compound, space group, case, functional, calculated band gap [eV]
C16H22S8, P-1, -, r2SCANh, 1.6
Ni2Se, "Cmcm, no. 63", +1% uniaxial strain along [001], optB88-vdW, 0.0
AgMg2Ni, "Fm-3m, no. 225", -, r2SCAN-L, 0.0
CaSc2O4 (calcium scandium oxide), "Pnma, no. 62", "+4.5% uniaxial strain along [010], other dimensions held", PBE0, 5.9
Zr4WMn5, P4/mmm, -, WC, 0.0
TiFe6Ge4Si2, P6/mmm, -, HSEsol, 0.0
C16H22Br6F2N2Pb, "P-1, no. 2", -, r2SCAN+rVV10, 1.3
BiMgPb2Sb, "Cmc21, no. 36", -, mBEEF, 0.0